Calculated properties

Calculations on cubic O$_3$SrV with DFT (r2SCAN) yield a minimum plasma frequency over all directions of 3.27 eV, a max. eigenvalue of the ω$_p$ tensor of 3.27 eV, a plasma frequency along the a axis of 3.27 eV, an ω$_p$,b of 3.27 eV, an intraband plasma frequency for c-axis polarisation of 3.27 eV and a v$_F$ (rms) of 4.14 10⁵ m/s.
Calculations on IrMn$_2$ (Cmcm) with DFT (r2SCAN) yield a minimum plasma frequency over all directions of 1.80 eV, a max. eigenvalue of the ω$_p$ tensor of 4.58 eV, a plasma frequency along the a axis of 3.70 eV, an ω$_p$,b of 1.80 eV, an intraband plasma frequency for c-axis polarisation of 4.58 eV and a v$_F$ (rms) of 3.87 10⁵ m/s.
With DFT (r2SCAN), we obtain for CuHfSi$_2$ (P4/nmm) a minimum plasma frequency over all directions of 3.67 eV, a max. eigenvalue of the ω$_p$ tensor of 4.78 eV, a plasma frequency along the a axis of 4.78 eV, an ω$_p$,b of 4.78 eV, an intraband plasma frequency for c-axis polarisation of 3.67 eV and a v$_F$ (rms) of 5.78 10⁵ m/s.
With r²SCAN+D4, we obtain for Bi$_4$S$_2$Se (R$\bar{3}$m) a minimum plasma frequency over all directions of 0.81 eV, a max. eigenvalue of the ω$_p$ tensor of 1.54 eV, a plasma frequency along the a axis of 1.54 eV, an ω$_p$,b of 1.54 eV, an intraband plasma frequency for c-axis polarisation of 0.81 eV and a v$_F$ (rms) of 4.23 10⁵ m/s.
With DFT (r2SCAN), we obtain for NdScSi (I4/mmm) a minimum plasma frequency over all directions of 1.58 eV, a max. eigenvalue of the ω$_p$ tensor of 2.48 eV, a v$_F$ (rms) of 2.94 10⁵ m/s, a ρλ figure of merit of 31.9 10⁻¹⁶ Ω m², a ρ$_{0λ}$ along the optimal transport axis of 25.4 10⁻¹⁶ Ω m² and a ρλ figure of merit along the least favorable axis of 65.1 10⁻¹⁶ Ω m².
With DFT (r2SCAN), we obtain for CHf$_3$Si (Cmcm) a minimum plasma frequency over all directions of 3.21 eV, a max. eigenvalue of the ω$_p$ tensor of 5.28 eV, a plasma frequency along the a axis of 5.28 eV, an ω$_p$,b of 3.21 eV, an intraband plasma frequency for c-axis polarisation of 3.29 eV and a v$_F$ (rms) of 4.66 10⁵ m/s.
Calculations on NbSi (Cmcm) with DFT (r2SCAN) yield a minimum plasma frequency over all directions of 4.70 eV, a max. eigenvalue of the ω$_p$ tensor of 6.71 eV, a plasma frequency along the a axis of 4.70 eV, an ω$_p$,b of 4.84 eV, an intraband plasma frequency for c-axis polarisation of 6.71 eV and a v$_F$ (rms) of 5.85 10⁵ m/s.
With DFT (r2SCAN), we obtain for breithauptite (NiSb) (P63/mmc) a minimum plasma frequency over all directions of 6.26 eV, a max. eigenvalue of the ω$_p$ tensor of 6.56 eV, a plasma frequency along the a axis of 6.56 eV, an ω$_p$,b of 6.56 eV, an intraband plasma frequency for c-axis polarisation of 6.26 eV and a v$_F$ (rms) of 8.15 10⁵ m/s.